DFT results

Task: estimate the HSE06 on r²SCAN+rVV10 geometries result for monoclinic (P21/c) ZrO2 with Tm on 6.25% of the cation sites and compensating vacancies on 1.56% of the O sites (stress-free, one quasi-random Zr30Tm2O63 cell) (remark: not checked against measurements; 4f levels left out).
Answer: calculated band gap (counting any defect levels) 5.01 eV

Q: What does HISS give for Ca on Ga's site next to a vacancy of Ga in wurtzite GaN [P63mc] (net spin 0 μB at charge 0 and 1 μB at charge -1) (remark: a lower electronic state was found; from an extrapolated curve; such barriers missed their lab check, and real ones can be far lower)?
A: The classical capture barrier from the configuration-coordinate curves (electron capture at charge 0) is 0.21 eV and the classical capture barrier from the configuration-coordinate curves (hole capture at charge -1) is 0.23 eV.

Q: What does PBEsol give for a 5-atom Zn cluster on the bare GaAs(110) surface (most stable configuration found, no reaction with the surface) (remark: the same calculation in r2SCAN+rVV10 missed its lab check; the flat form isn't level)?
A: The binding energy per atom against isolated adatoms (positive if bound) is 0.03 eV, the energy per atom relative to the bulk metal is 0.58 eV, the binding energy per atom against free atoms (positive if bound) is 1.00 eV and the energy to split into adsorbed clusters of 3 and 2 atoms is 0.04 eV.

Task: estimate the HSE06 ΔSCF on r²SCAN+rVV10 geometries result for a surface Zr atom (bonded to 6 O, and to Cl of the adsorbate; 1.3 Å below the adsorbate-free surface's top heavy atom; one of 2 alike) beside intact adsorbed BCl3 on clean monoclinic ZrO2(-111) slab (coverage 0.75 × 10¹⁴ cm⁻²) (remark: its lab check passed, but had no case like this; less sure for a transition metal in a compound).
Answer: core-level Zr 3d5/2 binding-energy shift (relative to the substrate's own line) 0.08 eV

Q: What does r²SCAN-D4/SMD//B3LYP-D4 give for oxidation by aqueous peracetic acid (PAA) of the Ge–Ge bond in germanium modeled as a Ge(GeH3)(OH)F–GeH3 cluster (reactants plus 3 explicit H2O, etchant conc. 1 M, multistep oxidative route) (remark: this method missed its lab check; B3LYP-D4 and ωB97M-V disagree, so the saddle may be misplaced; ωB97M-V's barriers for Ge and SiGe are far above those from measured etch rates)?
A: The Gibbs energy barrier at 25 °C (largest rise from the reactants or any minimum reached first) is 48.8 kJ/mol and the log10 of the Eyring rate per bond in s⁻¹ (25 °C, 1 mol/L of etchant) is 4.2.

Q: What does PBE0-D3(BJ)/SMD//B3LYP-D4 give for the WO2(OH)-OWO2OH + 2 HF reaction (aqueous, W-O cleavage, WO3 cluster model) (1 M pre-complexed etchant, +3 explicit H2O, new metal-ligand bond forms first) (remark: this method missed its lab check; includes the metal's uptake of water; the metal may hold too few waters; forms with a further bridge, which can be much lower, were left out)?
A: The Gibbs energy of the reactant complex relative to the separated reactants (25 °C) is 2.0 kJ/mol, the Gibbs energy of the first transition state relative to the separated reactants (W-F forms and H transfer, 25 °C) is 12.9 kJ/mol, the Gibbs energy of the first intermediate relative to the separated reactants (with the bond whole and a new group other than water on the metal, 25 °C) is -39.2 kJ/mol, the Gibbs energy of the second transition state relative to the separated reactants (H transfer, 25 °C) is 5.0 kJ/mol, the Gibbs energy of the second intermediate relative to the separated reactants (with the bond whole and a new group other than water on the metal, 25 °C) is -6.9 kJ/mol and the Gibbs energy of the third transition state relative to the separated reactants (W-O breaks, 25 °C) is 10.2 kJ/mol.

Task: estimate the HSE06-D3(BJ)//r²SCAN+rVV10 result for the ligand transfer F* + Al(CH3)3 → CH3* + AlF(CH3)2, which hands CH3 to a top Zr atom (originally bonded to 6 F) on beta-ZrF4 (100) (1.54 nm^2 surface supercell) (remark: r2SCAN+rVV10 missed its lab check on barriers; a higher saddle may lie on the way; a lower path may exist; a more strongly bound state lies off this path).
Answer: overall barrier (largest rise from any state to a later one, desorption included) 1.82 eV

Task: estimate the DD-RSH-CAM result for Ta replacing Hf in HfZrO4 [P21] (atomically ordered alloy).
Answer: distance from the Ta atom to its nearest neighbour, O (charge -4) 2.08 Å, displacement of the Ta atom from the lattice site (charge -4) 0.61 Å, distance from the Ta atom to its nearest neighbour, O (charge -5) 2.00 Å and displacement of the Ta atom from the lattice site (charge -5) 0.68 Å

Q: What does HSE06 ΔSCF on r²SCAN+rVV10 geometries give for a surface In atom (bonded to 5 O, and to Br of the adsorbate; 0.9 Å below the adsorbate-free surface's top heavy atom; one of 2 alike) beside reacted HBr (split into Br (on In) and H (on O)) on pristine bixbyite-type In2O3(111) (coverage 0.56 × 10¹⁴ cm⁻²) (remark: its lab check passed, but had no case like this; its calibration, in a metal, may not carry over; other products may be lower)?
A: The core-level In 3d5/2 binding energy (from the vacuum level of the adsorbate-free surface, calibrated to one measured line) is 449.61 eV.

Q: What does harmonic transition-state theory on r²SCAN+rVV10//rev-vdW-DF2 give for the reaction Rh(CH2CHCH2)(CO)2* → Rh(CH2CHCH)(CO)2* + H* on Al/Rh-terminated RhAl(110) precovered with 15.8 Al per nm² (1.01 nm² cell) (remark: the same calculation in rev-vdW-DF2 missed its lab check on clean surfaces' barriers; the surface itself rearranges; may be too fast, as any rise to the separated fragments isn't counted)?
A: The log10 of the forward rate constant in s⁻¹ (200 °C) is -3.5, the log10 of the forward rate constant in s⁻¹ (300 °C) is -0.6, the log10 of the forward rate constant in s⁻¹ (400 °C) is 1.4 and the log10 of the reaction probability per collision from the gas (300 °C) is -3.0.

Task: estimate the DD-r²SCAN result for interstitial H next to interstitial O in zinc-blende SiGe [F-43m] (an ordered alloy, net spin 1 μB at charge 0 and 0 μB at charge -1) (remark: one charge is never the lowest (negative U); such values missed their lab check).
Answer: effective phonon energy (charge 0, along the 0/-1 configuration coordinate) 16 meV, relaxation energy (charge -1, from the geometry of charge 0) 0.48 eV, Huang Rhys factor (charge -1, from the geometry of charge 0) 20 and effective phonon energy (charge -1, along the 0/-1 configuration coordinate) 24 meV

Q: What does r²SCAN on PBEsol geometries give for random substitution of aluminum by tin in NiAl [Pm-3m] (c = 25.0/100 per lattice site, or 50% relative to Al sites only) (remark: the lattice partly rebuilt itself on relaxing; a cell changed shape, which a film might not allow)?
A: The rough share of the projected density of states at the Fermi level (on Ni) is 77 %, the rough share of the projected density of states at the Fermi level (on Al) is 4 % and the rough share of the projected density of states at the Fermi level (on Sn) is 19 %.

Task: estimate the HSE06 result for the F self-interstitial adjacent to a missing Ca atom in cubic CaF2 (energetically preferred configuration in each charge state) (remark: the supercell may bias an open shell's anisotropy; not checked against measurements).
Answer: slope of the formation energy with tensile biaxial strain in the (001) plane (charge -2, Fermi level at the valence band top) -181 meV/%, slope of the formation energy with tensile strain under uniaxial stress along [110] (charge -2, Fermi level at the valence band top, minimum over orientations) -65 meV/% and slope of the formation energy with tensile strain under uniaxial stress along [110] (charge -2, Fermi level at the valence band top, maximum over orientations) -28 meV/%

Q: What does ωB97M-V//ωB97X-D3(BJ) give for the gas-phase ligand exchange RhCl(CO)2 + BBr3 → RhBr(CO)2 + BBr2Cl (remark: not checked against measurements)?
A: The reaction enthalpy at 298 K is -29.9 kJ/mol, the Gibbs energy of reaction at 100 °C and 1 bar is -32.7 kJ/mol, the Gibbs energy of reaction at 200 °C and 1 bar is -33.3 kJ/mol, the Gibbs energy of reaction at 300 °C and 1 bar is -33.9 kJ/mol and the Gibbs energy of reaction at 400 °C and 1 bar is -34.5 kJ/mol.

Q: What does r²SCAN+rVV10//rev-vdW-DF2 give for PH adsorbed on Al/Cu-terminated η2-CuAl(001) (axes b < c < a) (remark: the same calculation in rev-vdW-DF2 missed its lab check)?
A: The formation energy (against PH3(g) and H2(g)) is -1.10 eV.

Task: estimate the PBEsol on HSE06 geometries result for As on Ge's site in rutile GeO2 [P42/mnm] (charge 0, spin 1/2, about D2h symmetry, nucleus: O with 2 Ge at 1.87 Å and 1 As at 1.95 Å, 1.95 Å from the atom with the most spin, mean of 2 alike) (remark: this charge is never the stable one).
Answer: isotropic ¹⁷O hyperfine coupling a -96.4 MHz, axial ¹⁷O hyperfine coupling b (A∥ = a + 2b) -8.62 MHz, quadrupole coupling eQVzz/h of ¹⁷O 8.05 MHz and net spin on the atom (in its Voronoi cell) 0.060 electrons

Task: estimate the HSE06 (partly with r²SCAN force constants) + T-matrix and Boltzmann transport result for Pb replacing C in 3C-SiC (q = +3, S = 3/2, without phonon–carrier scattering, n_def = 1×10²⁰ cm⁻³) (remark: the same calculation in r2SCAN missed its lab check on dopants that give free carriers; the defect's scattering is probably a little low; leaves out scattering by the defect's spin or reorientation; from a small supercell, whose images affect the defect strongly).
Answer: reduction of the lattice thermal conductivity at 300 K 72 % and added thermal resistivity at 300 K 4.8 m K/kW

Q: What does HSE06-D3(BJ) on r²SCAN+rVV10 geometries give for ZrSSe/ZrSe2 heterobilayer (top/bottom) in AbC/AcB stacking, upper layer S-Zr-Se bottom to top (atomic planes listed from the bottom, A/B/C for anions, layers strained to share one in-plane unit cell) (remark: not checked against measurements)?
A: The electrostatic potential step (vacuum above minus below) is -45.9 mV.

Task: estimate the r2SCAN result for hydrogen interstitial defect in a-Sn-Zn-O, Sn/Zn = 1/1 (q = +1, O–H group with O–Sn = 2.03, 2.17 Å and H···O = 1.5 Å to the next O) (remark: a learned potential made the glass; this method's wavenumbers just missed their lab check).
Answer: harmonic O-H stretch wavenumber 2647 cm-1, O-H bond length 1.019 Å and Bader charge of H 0.65 e

Q: What does RPBE//rev-vdW-DF2 give for the TiF3–F bond-breaking step TiF4* → TiF3* + F* on Al-terminated Al3Ti(110) with 5.7 C2H5 nm⁻² preadsorbed (cell cross-section 1.4 nm^2) (remark: the barrier may be too high, as the path starts above the reactants' lowest state; the saddle has no imaginary mode on a rigid slab; the layer rearranges into a higher form than its reference, and a lower one may exist)?
A: The energy of the transition state less that on the clean surface, both relative to the gas is 2.46 eV.

Q: What does RPBE give for zinc at the coincidence-lattice interface between Ru(0001) and the N-terminated (0001) face of WC-type TaN (areal solute density 1/1.01 nm⁻², commensurate 16:13 surface cells, θ = 13.9°, ε(TaN) = 2.2%, 2.2%) (remark: the same calculation in r2SCAN missed its lab check; an idealized interface, with no sites tried inside the TaN; the fracture surfaces are metastable)?
A: The Rice-Wang change in the work of separation per solute atom (negative if embrittling) (solute on the Ru fracture surface) is -0.30 eV.

Q: What does RPBE//rev-vdW-DF2 give for the elementary step MoOCl4* → MoOCl3* + Cl* on Al-covered Mo(110) with 14.3 preadsorbed Al atoms per nm² (cell cross-section 1.12 nm^2) (remark: it may split as it lands)?
A: The activation barrier from the adsorbed reactant is 0.25 eV.

Task: estimate the transition-state theory on HSE06-D3(BJ)//r²SCAN+rVV10 result for the reaction C2H5* + H* → C2H6(g) (recombinative desorption) at two bonded surface atoms (In-C2H5 and As-H) on otherwise clean InAs(110) (1.57 nm² cell) (remark: r2SCAN+rVV10 missed its lab check on barriers).
Answer: log10 of the rate constant of crossing the barrier in s⁻¹ (400 °C) 1.8, log10 of the rate constant of crossing the barrier in s⁻¹ (550 °C) 3.8 and log10 of the rate constant of crossing the barrier in s⁻¹ (700 °C) 5.2

Task: estimate the rev-vdW-DF2 result for the band of the torsion of OH bonded to Si (mixed with the motion of the slab's own bonds; skeletal bend at Si bonded to four O; one mode per cell) at the reacting site before the step O-H* + (O)2Hf(NEtMe)2* → (O)3Hf(NEtMe)* + HNEtMe (earlier: Hf(NEtMe)4 binds at O-H and loses NEtMe as HNEtMe, then the grafted group loses NEtMe as HNEtMe to another O-H) on SiO2 (amorphous, surface OH: 4.1 nm⁻²) (supercell cross-section 1.5 nm²) (remark: not checked against measurements; one small patch, and a learned potential made the glass; less sure, as it couples to atoms that were held).
Answer: infrared intensity (per cell, field normal to the surface) 9.1 km/mol

Task: estimate the LAK on r²SCAN geometries result for a Ga atom (bonded to 4 O; to 5 O without the defect; 3.86 Å from the defect) at an O vacancy holding two H (charge +2; as one H on metal and a hydroxyl; the missing O was bonded to 3 Ga; nearest metals Ga at 1.9 Å, Ga at 2.3 Å, Ga at 2.5 Å, Ga at 2.7 Å and Ga at 2.9 Å) in Ga2O3 with an amorphous structure (remark: such values missed their lab check; a learned potential made the glass).
Answer: quadrupole coupling C_Q of ⁷¹Ga 16.0 MHz

Task: estimate the r²SCAN-D4//ωB97X-D3(BJ) result for the gas-phase dissociative ionization e⁻ + GeF(hmds) → Ge(hmds)⁺ + F + 2 e⁻ (hmds: bis(trimethylsilyl)amido) (remark: not checked against measurements).
Answer: thermochemical threshold energy at 0 K 11.26 eV

Q: What does r²SCAN+rVV10 give for polar orthorhombic (Pca21) HfO2 with Al on 12.5% of the cation sites and Mo on 6.25% of the cation sites (fully relaxed, single Hf26Al4Mo2O64 SQS)?
A: The density is 9.452 g/cm³ and the effective polar phonon frequency is 291 cm-1.

Q: What does HISS give for O_N near the SiO2/Si3N4 interface (0.5 Å into the amorphous Si3N4 from interface 2, at a site bonded to 3 Si, Fermi level at the VBM of amorphous Si3N4, against O2 molecules and N2 molecules) (remark: one site in one model; not checked against measurements)?
A: The formation energy (charge +1) is -4.37 eV, the formation energy (charge 0) is -1.69 eV and the formation energy (charge -1) is 1.61 eV.

Q: What does r2SCAN give for a Zn atom (neighbours O at 1.91, 1.99 and 2.05 Å; H at 1.69 Å; nearest metal Ga at 2.89 Å; 1.69 Å from the defect) at an O vacancy holding one H (charge -1; as H on metal; the missing O was bonded to 1 Ga and 3 Zn; nearest metals Ga at 1.6 Å, Zn at 1.7 Å, Zn at 2.1 Å, Zn at 2.2 Å and Zn at 3.0 Å) in amorphous ternary oxide containing gallium and zinc in a mole ratio of 1 to 5 (remark: not checked against measurements; a learned potential made the glass; it may ionize in a larger cell; metals trap two of the electrons, and in HSE06 such forms are almost never as stable as charge +1; without the cell's charged background, about 0.2 eV higher per unit of positive charge; with the core hole its sign may differ)?
A: The initial-state Zn 1s binding-energy shift (relative to its element's mean in the defect-free film) is 0.60 eV and the initial-state Zn 1s binding-energy shift (relative to the same atom without the defect) is 0.00 eV.

Q: What does r²SCAN+rVV10 give for germanium-doped tetragonal-phase Hf0.75Zr0.25O2 (P42/nmc), doping level 6.25% of cation sites (fully relaxed, single Hf23Zr7Ge2O64 SQS)?
A: The mean Bader charge of Ge is 2.50 e, the mean Bader charge of Hf is 2.74 e, the mean Bader charge of Zr is 2.70 e and the mean Bader charge of O is -1.36 e.

Task: estimate the r²SCAN+rVV10 on rescaled r²SCAN geometries result for O migration by the interstitial mechanism in V2AlC [P63/mmc] (remark: not checked against measurements).
Answer: migration barrier for diffusion in three dimensions (without zero-point energy) 5.66 eV and migration barrier for diffusion in three dimensions (with zero-point energy from r2SCAN) 5.65 eV

Task: estimate the r²SCAN+rVV10 on rescaled r²SCAN geometries result for interstitial N in IrO2 [P42/mnm] (N_O plus the kicked-out O atom, p_N2 = 1 bar, competing compounds not considered) (remark: not checked against measurements).
Answer: log10 of the solubility in N atoms per host atom (100 °C) -57.7, log10 of the solubility in N atoms per host atom (400 °C) -34.1 and log10 of the solubility in N atoms per host atom (800 °C) -23.0